Formula	Space group	Case	experimental value	Functional	Result
BePdI4	Ibam	-	-	HSE	calculated smallest direct gap 2.30 eV; calculated fundamental gap including spin–orbit effects 1.88 eV
Li6MgZnP	P3m1	(10-10) surface plane	-	r²SCAN	surface energy 0.6 J/m2
SrY2Sc2Si2S	P4/mmm	-	-	r²SCAN	mean atomic volume 24 A^3/atom
Ni3Sn4	C2/m	-	density 8.65 g/cm³ (298 K)	r²SCAN	density ρ 8.71 g/cm^3; decomposition energy (negative if stable) 7 meV atom⁻¹; cohesive energy 4.03 eV/atom; density of states at the Fermi energy 0.39 per eV per atom
Mg2Si2AsP3	C2	-	-	HSE	calculated Eg 1.9 eV
Ta2W3Zn	P4/nmm	-	-	r²SCAN	calculated Eg 0.0 eV
La8Ti7IrNb7MoO48	P1	-	-	r2SCANh	ΔEf -3.3 eV/atom
Mg2PtO4	P4_122	-	-	r2SCAN+U, scaled to measurement	Eem(Mn²⁺) from r²SCAN+U 2.09 eV
Li17MnN6	Pmmm	-	-	r²SCAN	maximum on-site magnetic moment 3.17 μ_B; μ0M 0.00 T; energy of the lowest non-ferromagnetic order relative to the ferromagnetic state -201 meV per magnetic atom
SrGa2SeS3	Fddd	(100) surface plane	-	r²SCAN	surface energy 0.5 J/m2
KZr3O2N2	R-3m	-	-	r²SCAN	decomposition energy (negative if stable) 60 meV atom⁻¹; density of states at the Fermi energy 0.31 per eV per atom
Ca3Ga3TaSi2O14	P321	-	-	r²SCAN	bulk elastic modulus 113 GPa